Formula; Symmetry; System; Method; Remark; Result
a-SiO₂ functionalized with OH at 4.1 groups/nm²; -; "N atom (in a molecule with no bond to the surface; bonded to 2 C and Zr; one of 3 alike) of intact adsorbed ZrCp(NMe2)3, surface coverage 0.69 nm⁻²"; PBEsol ΔSCF on r2SCAN+rVV10 geometries; "its lab check passed, but had no case like this; one small patch, and a learned potential made the glass; the surface is metastable, as it has a lower form; at best metastable, as a reacted form is lower"; N 1s XPS peak position on a binding-energy scale zeroed at the adsorbate-free surface's vacuum level and calibrated with one measured line 403.60 eV
strained Si₀.₅Ge₀.₅(001)-(2×1):H, lattice-matched in plane to Si (−2.0%), with the reaction site excluded from the H coverage; -; reaction Ge2H6(g) → GeH3* + GeH3* (dissociative adsorption) at the two atoms of one dimer (bare Si and bare Si), 2.36 nm² surface cell; r2SCAN+rVV10; one random arrangement of the alloy; "newly formed Ge-Si bond length in the product (shorter of two) 2.37 angstrom; longer of the two new Ge-Si bond distances in the product 2.37 angstrom"
the gas-phase dissociative ionization e⁻ + GaMe2Et → GaMeEt⁺ + CH3 + 2 e⁻; -; -; ωB97M-V//ωB97X-D3(BJ); not checked against measurements; minimum energy thermochemically required for the reaction at 0 K 9.04 eV
clean Ir(111) surface; -; Mo atom (bonded to 6 C, and to 2 Ir of the surface) of intact adsorbed Mo(CO)6, surface coverage 0.98 nm⁻²; r2SCAN+rVV10; at best metastable, as a reacted form is lower; "Mo-C bond length (min) 2.00 angstrom; longest Mo–C bond length 2.39 angstrom; minimum Mo–Ir bond distance to the substrate 2.83 angstrom; Mo-Ir bond length to surface (max) 2.84 angstrom; height above the topmost non-hydrogen atom of the adsorbate-free surface 2.5 angstrom"
gaseous W(O)H⁻; -; triplet, anion of: hydridooxotungsten; B2GP-PLYP-D3(BJ)//ωB97X-D3(BJ); "the singlet is spin-contaminated, so the true gap is probably about twice this; spin-contaminated"; relative electronic energy of the singlet (triplet = 0) 0.29 eV
La₇Rh₃; P6₃mc; r²SCAN geometry; hybrid DFT (HSE06); -; ⟨v_F⟩ 2.40 ×10⁵ m/s
a free-standing (001) film of 6 cation layers cut from brookite (Pbca) TiO2; -; indexed on a 9.2 × 5.4 × 5.1 Å cell, with 2 NH3 taken up on each face per 50 Å² cell; PBEsol on r2SCAN+rVV10 geometries; not checked against measurements; "surface formation energy (mean of both faces, relative to the crystal and free NH3 at 0 K) 0.39 J m-2; total-energy change on adsorption per NH₃ added to the pristine slab (negative if stabilizing) -1.009 eV"
one Co atom on free-standing monolayer 1H-WS2 with O in place of one S of the upper face; -; -; HSE06+rVV10 on r2SCAN+rVV10 geometries; the same calculation in r2SCAN+rVV10 missed its lab check; "E_ads at the most favorable site, referenced to the isolated atom, positive for binding 1.11 eV; saddle-point energy for passing through, measured from the free-atom limit 2.88 eV; energy at the most stable site relative to an adatom on the pristine sheet 0.02 eV; energy at the through-sheet saddle point with respect to an adatom on the defect-free sheet 4.02 eV"
p(2×2) asymmetric-dimer reconstruction of clean Ge(100); -; "As atom (in AsH2; bonded to 2 H, and to Ge of the surface) of reacted AsH3 (split into AsH2 (on Ge) and H (on Ge)), surface coverage 0.78 nm⁻²"; r2SCAN ΔSCF on r2SCAN+rVV10 geometries; "its lab check passed, but had no case like this; its calibration, in a metal, may not carry over; other products may be lower"; As 3d5/2 XPS peak position on a binding-energy scale zeroed at the adsorbate-free surface's vacuum level and calibrated with one measured line 46.08 eV
amorphous In-Ga-Zn oxide (In:Ga:Zn = 2:1:1); -; O atom (bonded to 3 In at 2.04 to 2.06 Å), defect-free, quenched sample 4; r2SCAN with semicore states; "such values missed their lab check; a learned potential made the glass"; ¹⁷O quadrupolar coupling constant C_Q 4.79 MHz
Al on Ti's site in a stack of amorphous Ta2O5 between TiN(001) electrodes with 5.2 more O per nm²; -; in the electrode's outer plane at interface 1, at a site bonded to 5 N + 1 O, 8.6×10¹³ per cm²; hybrid DFT (HSE06); "one site in one model; a hybrid's energy for a metal is a doubtful reference; not checked against measurements"; ΔH_f at the electrode Fermi level vs. fcc Al and hcp Ti 1.72 eV
amorphous In-Ga-Zn oxide (In:Ga:Zn = 5:1:6); -; Zn atom (bonded to 5 O at 1.98 to 2.38 Å), defect-free, quenched sample 1; LAK on r2SCAN geometries; "such values missed their lab check; a learned potential made the glass"; C_Q(⁶⁷Zn) 18.9 MHz
amorphous In-Ga-Zn-O (In:Ga:Zn = 3:1:1); -; "O atom (of a hydroxyl; neighbours Ga at 1.88 Å (which has 4 O), In at 2.36 Å (5 O); H at 0.993 Å; 0.99 Å from the defect) at an O vacancy holding two H (charge +2; as one H on metal and a hydroxyl; the missing O was bonded to 3 In and 1 Ga; nearest metals Ga at 1.7 Å, In at 2.3 Å, In at 2.6 Å, In at 2.9 Å and In at 3.3 Å)"; LAK on r2SCAN geometries; "such values missed their lab check; a learned potential made the glass"; "¹⁷O quadrupolar coupling constant C_Q 5.97 MHz; electric field gradient asymmetry parameter 0.48"
the gas-phase ion-pair formation e⁻ + Mo(O)HCl → MoHCl⁺ (rearranged) + O⁻ + e⁻; -; -; PBE0-D3(BJ)//ωB97X-D3(BJ); not checked against measurements; minimum energy thermochemically required for the reaction at 0 K 13.14 eV
wurtzite ZnO; P63mc; Se on O's site, neutral, 1e20 defects/cm³, averaged over directions; PBEsol (partly with r2SCAN force constants) + T-matrix and Boltzmann transport; the same calculation in r2SCAN missed its lab check; "lattice contribution to the thermal conductivity at 200 K 44.3 W m-1 K-1; lattice contribution to the thermal conductivity at 400 K 22.5 W m-1 K-1; lattice contribution to the thermal conductivity at 600 K 14.7 W m-1 K-1"
formation of Mo(NH₂)Cl₂* and Cl* from Mo(NH₂)Cl₃* on the Mo/N-terminated β-Mo₂N(001) slab; -; -; harmonic transition-state theory on r2SCAN+rVV10//rev-vdW-DF2; "the same calculation in rev-vdW-DF2 missed its lab check on barriers; may include the slab's own magnetism"; "log10 of the forward rate constant in s⁻¹ at 200 °C 5.3; log10 of the forward rate constant in s⁻¹ at 300 °C 6.6; log10 of the forward rate constant in s⁻¹ at 400 °C 7.6"
gas-phase reaction Li(acac) → Li + acac; -; acac: acetylacetonato; PBE0-D3(BJ); not checked against measurements; "bond dissociation enthalpy, ΔH_298 467.8 kJ mol⁻¹; reaction entropy change at 298 K, 1 bar 143 J/(mol K)"
TiAs2-type HfSb₂; -; r²SCAN geometry, c < a < b setting; HSE06 + Boltzmann transport with a constant mean free path; not checked against measurements; "three-axis-averaged transverse orbital Δρ/ρ(0) at Bℓ = 100 T nm (ℓ the mean free path) 4.0 %; three-axis-averaged transverse orbital Δρ/ρ(0) at Bℓ = 1000 T nm (ℓ the mean free path) 130 %; orbital LMR at B × MFP = 100 T nm (mean of three axes) 1.2 %; orbital LMR at B × MFP = 1000 T nm (mean of three axes) 13 %"
rhombohedral GeTe; -; substitutional aluminum on the germanium site (Al(Ge)); r2SCAN+rVV10 with HSE06 band edges; "a charge may not be stable; such peaks were too low in GaN; this method missed its lab check on levels"; photoluminescence peak energy for radiative recombination of a valence-band hole with the defect in charge state -1 0.31 eV
amorphous In-Ga-Zn-O (In:Ga:Zn = 1:3:6); -; "In atom (neighbours O at 2.09, 2.09, 2.16, 2.24, 2.24 and 2.29 Å; nearest metal Ga at 3.02 Å; 4.97 Å from the defect) at an O vacancy holding one H (charge 0; as H on metal; the missing O was bonded to 1 Ga and 2 Zn; nearest metals Ga at 1.7 Å, Zn at 1.8 Å, Zn at 2.2 Å, Zn at 2.6 Å and Ga at 3.2 Å)"; DFT (r2SCAN); "not checked against measurements; a learned potential made the glass; this method's Ga and In couplings were 30 to 70% too small in two measured radicals; the isotropic part lacks core polarization; this form is never the stable one in HSE06"; "A_iso(¹¹⁵In) 101 MHz; weakest principal hyperfine coupling to the indium-115 nucleus 99.0 MHz; principal ¹¹⁵In hyperfine coupling constant of intermediate magnitude 99.0 MHz; A_max(¹¹⁵In) (hyperfine principal value of largest magnitude) 107 MHz"
Hf substituting for one Ta atom at a depth of 4.2 Å in Si-terminated TaSi₂(10-12); -; -; rev-vdW-DF2; this method missed its lab check on pure metals; E_sub (Hf replacing Ta, solid Hf and Ta as references) -0.03 eV
BO(a) → B(a) + O(a) dissociation step on the Al/Sc-terminated Al₃Sc(111) facet; -; -; harmonic transition-state theory on RPBE//rev-vdW-DF2; "the surface itself rearranges; an adsorbed atom has sunk below the surface; the saddle has no imaginary mode on a rigid slab"; log₁₀(k_−1/s⁻¹), reverse step, per site with θ = 1 for each reacting adsorbate, T = 300 °C 0.9
amorphous In-Ga-Zn-O (In:Ga:Zn = 10:1:1); -; metal with the most spin at an O vacancy (charge +1); LAK on r2SCAN geometries; "not checked against measurements; a learned potential made the glass; the isotropic part lacks core polarization; such forms are almost never the stable ones; some sites may ionize in a larger cell; some sites ionize in HSE06"; "isotropic ¹¹⁵In hyperfine coupling (mean over 6 sites where that is In) 2913 MHz; minimum ¹¹⁵In a_iso across the 6 sites where that metal is indium 1476 MHz; isotropic part of the ¹¹⁵In hyperfine tensor (highest across 6 sites where the atom concerned is In) 4710 MHz; scatter (1σ) of the isotropic ¹¹⁵In hyperfine coupling (over 6 sites where that is In) 1132 MHz; isotropic ¹¹⁵In hyperfine coupling (mean over the 3 sites where it's bonded to 3 O) 3769 MHz; isotropic ¹¹⁵In hyperfine coupling (mean over the 3 sites where it's bonded to 4 O) 2057 MHz"
Mo(CH3C(CH2)(CH3)N)((CH3)3CN)(N(CH3)2)2 adsorbed on Si-terminated tetragonal MoSi2(112); -; -; r2SCAN+rVV10//rev-vdW-DF2; the same calculation in rev-vdW-DF2 missed its lab check; energy of formation from Mo(s), CH₄(g), NH₃(g) and H₂(g) 8.54 eV
reaction of MoF₆ with HCl to form MoClF₅ and HF in the gas phase; -; -; ωB97M-V//ωB97X-D3(BJ); -; "quantum tunnelling correction factor at 100 °C from the Eckart model for the highest transition state 1.2; quantum tunnelling correction factor at 200 °C from the Eckart model for the highest transition state 1.1; quantum tunnelling correction factor at 300 °C from the Eckart model for the highest transition state 1.1; quantum tunnelling correction factor at 400 °C from the Eckart model for the highest transition state 1.1"
the gas-phase dissociative electron attachment e⁻ + Zn(OH)(iPr-amd) → Zn(iPr-amd) + OH⁻; -; iPr-amd: N,N'-diisopropylacetamidinato; ωB97M-V//ωB97X-D3(BJ); not checked against measurements; minimum energy thermochemically required for the reaction at 0 K 2.58 eV
InGaZnO4; P2/m; W on In's site next to a vacancy of In, Ga and Zn ordered in rows, charge +2, spin 1, on the In site with 6 O at a mean 2.19 Å and the In site with 6 O at a mean 2.19 Å, about C2 symmetry, nucleus: O with 2 Ga at 1.87 to 2.20 Å and 2 Zn at 1.97 Å, 2.94 Å from the atom with the most spin, mean of 2 alike; hybrid DFT (HSE06); the sign means little, as η is near 1; "e²qQ/h for ¹⁷O 2.52 MHz; asymmetry parameter η 0.99"
intermediate in the gas-phase ligand metathesis MoO₂I₂ + AlH₃ → MoH(O)₂I + AlH₂I; -; in the singlet state, with the new bonds and those yet to be cleaved; r2SCAN-D4//ωB97X-D3(BJ); not checked against measurements; enthalpy relative to the separated reactants at 298 K -78.2 kJ mol⁻¹
gas-phase dissociation Co(EtCp)2⁻ → Co(EtCp)⁻ + EtCp; -; -; ωB97M-V//ωB97X-D3(BJ); not checked against measurements; dissociation energy at 0 K 3.78 eV
electron attachment to an isolated SiH₂(NH₂) molecule with dissociation into neutral SiH₂ and the NH₂⁻ anion; -; -; CCSD(T)//ωB97X-D3(BJ); not checked against measurements; minimum energy thermochemically required for the reaction at 0 K 2.68 eV
displacement of 2 H₂O from [Cu(H₂O)₆]²⁺(aq) by C₃H₆NO₂⁻(aq) to form [Cu(C₃H₆NO₂)(H₂O)₄]⁺(aq); -; ligand, in any protonation state: β-alaninate; ωB97M-V/SMD//B3LYP-D4 with no outer waters; "this method missed its lab check; the method's mean absolute error on like measurements is 8.1 log units"; "log stability constant (log₁₀ K) at 25 °C 18.7; standard Gibbs free energy of reaction at 25 °C -106.6 kJ mol⁻¹"
Y–Ir pair (neutral atoms, isolated); -; different orbitals for different spins, lowest state found; scalar-relativistic r2SCAN; -; "net unpaired electron count at an internuclear distance of 1 Å 0.00; net unpaired electron count at an internuclear distance of 1.1 Å 0.00; net unpaired electron count at an internuclear distance of 1.2 Å 0.00; net unpaired electron count at an internuclear distance of 1.3 Å 0.00; net unpaired electron count at an internuclear distance of 1.4 Å 0.00; net unpaired electron count at an internuclear distance of 1.5 Å 0.00"